| crystal | symmetry | system | theory | γ$_{surf}$ [J/m^2] |
|---|---|---|---|---|
| hafnium palladium phosphide HfPd$_7$P$_2$ | I4/mmm | (001) slab | r2SCAN | 1.0 |